DFT results

crystal & symmetry & case & method & remark & result \\
\hline
gaseous Zn2Br4 in the saturated vapor over solid ZnBr2 & - & framework solid, SG I41/acd, 16 f.u. per primitive cell & r²SCAN+rVV10//rev-vdW-DF2 & the same calculation in rev-vdW-DF2 missed its lab check on differences between like compounds; melting and decomposition are ignored & amount fraction at the temperature at which the equilibrium vapour pressure is 1 Torr 0.024 \\
a free-standing (101) film of 6 cation layers cut from anatase (I41/amd) TiO2 & - & 2×1 cell, bare, doped with 2 Ga for Ti and 1 O vacancy per 39 Å² cell, dopants in the second cation layer & r²SCAN+rVV10 & not checked against measurements & average change in bond vectors upon doping, cation layer 1 counted from the surface near the dopants 0.09 Å; average change in bond vectors upon doping, cation layer 2 counted from the surface near the dopants 0.55 Å; average change in bond vectors upon doping, cation layer 3 counted from the surface near the dopants 0.07 Å; average change in bond vectors upon doping, cation layer 4 counted from the surface near the dopants 0.02 Å; average change in bond vectors upon doping, cation layer 5 counted from the surface near the dopants 0.01 Å; average change in bond vectors upon doping, cation layer 6 counted from the surface near the dopants 0.00 Å \\
amorphous gallium zinc oxide with an atomic Ga:Zn ratio of 5:1 & - & hydroxyl's O at interstitial H (charge +1) & LAK with a full core hole on r²SCAN geometries & such values missed their lab check; a learned potential made the glass; some sites include a lasting rearrangement of the glass & variability (1 SD) of the shift in the intensity-weighted mean energy of the O K-edge absorption across 33 sites 0.29 eV; O K-edge XAS centroid shift versus the same atom in the defect-free cell, averaged over 24 sites with 2 Ga neighbours 1.09 eV; change in centroid energy of an atom's O K-edge absorption on introducing the defect, averaged over the 3 sites with a first coordination shell of 2 Ga and 1 Zn 0.60 eV; change in centroid energy of an atom's O K-edge absorption on introducing the defect, averaged over the 4 sites with a first coordination shell of 1 Ga and 1 Zn 0.84 eV \\
4H-SiC(0001), with one OH on each top Si atom & - & band of the Si-C stretch of CH3 bonded to Si (mixed with the rock of CH3 bonded to Si; 2 modes per cell) at the reacting site after the step O-H* + SiMe3(NMe2) → O-SiMe3* + HNMe2, 1.0 nm² cell & DFT (PBEsol) & not checked against measurements; an idealized termination; the product may have lower forms; rough, from few k-points & absolute IR intensity A per cell (E ∥ surface, both directions summed) 2.5 km/mol \\
oxygen vacancy near the SiO$_{2}$/Si(001) interface & - & 1.3 Å into the amorphous SiO2 from interface 1, total charge 0, reaction: Si-Si + HF → Si-F + H-Si & r²SCAN + harmonic transition-state theory & one path at one site in one model; only H's modes are counted; no tunnelling; not checked against measurements & hydrogen-to-deuterium isotope effect on the forward reaction rate at 125 °C 3.5; hydrogen-to-deuterium isotope effect on the forward reaction rate at 400 °C 2.3; H/D KIE for the reverse step at 125 °C 2.6; H/D KIE for the reverse step at 400 °C 1.9 \\
amorphous indium gallium oxide with an atomic In:Ga ratio of 1:1 & - & O atom (bonded to 3 In; 3.11 Å from the defect) at an O vacancy holding one H (charge +1; as H on metal; the missing O was bonded to 2 In and 2 Ga; nearest metals Ga at 2.1 Å, In at 2.2 Å, Ga at 2.4 Å, In at 2.9 Å and In at 3.4 Å) & r2SCAN meta-GGA & such values missed their lab check; a learned potential made the glass; the structure isn't a minimum in HSE06 & ¹⁷O quadrupolar coupling constant C_Q 4.35 MHz; electric field gradient asymmetry parameter 0.73 \\
(111) facet of In$_{2}$O$_{3}$ in the bixbyite structure, hydroxylated to 3.4 bridging OH per nm² & - & C atom (in C2H3O2; bonded to 3 H and C) of reacted acetic acid (split into C2H3O2 (on In) and H (on O)), adsorbate coverage of 0.56 per nm² & r²SCAN ΔSCF on r²SCAN+rVV10 geometries & other products may be lower & C 1s binding energy (referenced to the vacuum level of the adsorbate-free surface, calibrated to one measured line) 290.01 eV \\
C & Fd$\bar{3}$m & substitutional Hf atom, charge -1, spin 1/2, about D2d symmetry, nucleus: C with 4 C at 1.53 to 1.55 Å, 4.38 Å from the atom with the most spin, mean of 8 alike & HSE06 hybrid DFT & - & ¹³C isotropic hyperfine parameter a$_{iso}$ 9.53 MHz; b(¹³C) (where A∥ = a + 2b) 0.27 MHz; spin density integrated over the atom's Voronoi cell 0.002 electrons; PAW-sphere s spin population of the atom 0.001 electrons; p-projected spin magnetization within the atom's PAW sphere 0.001 electrons \\
diamond cubic Si & - & complex formed by a substitutional C atom and a substitutional Sb atom, total magnetic moment 1 μB for q = 0 and 0 μB for q = -1 & HISS & such values missed their lab check & vertical photoionization energy for electron emission from charge state -1 0.25 eV; vertical luminescence energy for valence-band hole capture, initial defect charge -1 1.17 eV \\
clean tantalum (110) surface & - & reaction WF5* → WF4* + F* (further dissociation; following WF6 → WF5* + F*; the grafted W is bonded to four Ta of the surface), slab model with a 1.23 nm² lateral cell & transition-state theory on rev-vdW-DF2//r²SCAN+rVV10 & not checked against measurements; its electronic state is in doubt; the starting surface has a lower form & log10 of the rate constant in s⁻¹ at 100 °C 9.1; log10 of the rate constant in s⁻¹ at 200 °C 9.7; log10 of the rate constant in s⁻¹ at 300 °C 10.1; log10 of the rate constant in s⁻¹ at 400 °C 10.4 \\
hydroxylated wz-ZnO(0001) (5.6 μ-OH nm⁻²) & - & Zn atom (in HOZn; bonded to O, and to 2 O of the surface) of the adsorbed product of the step O-ZnMe* + H2O → O-Zn(OH)* + CH4 (earlier: ZnMe2 binds at O-H and loses Me as CH4), adsorbate coverage of 0.92 per nm² & r²SCAN+rVV10 & the slab has an unscreened polarization field; the product may have lower forms & r(Zn-O) 1.94 Å; shortest adsorbate–surface Zn–O distance 1.85 Å; distance from Zn to the farthest surface O atom bonded to it 1.92 Å; z coordinate relative to the highest non-hydrogen atom of the slab without adsorbate 0.7 Å \\
near-interface V_O, amorphous Al$_{2}$O$_{3}$ on 1L MoS$_{2}$ & - & d = 5.2 Å from interface 1 into a-Al$_{2}$O$_{3}$, local coordination 3 × Al & HSE06+D3(BJ) & one site in one model; one charge is only metastable; not converged with the cell's size; a lower structure may be missing; this method missed its lab check; includes rebonding & ΔQ between the relaxed geometries of charge states +2 and 0 6.7 amu^½ Å \\